First-principles data

Formula	Symmetry	Theory	γ_surf [J m⁻²]
ThMn2GaGe(112)	I4mm	r²SCAN	1.39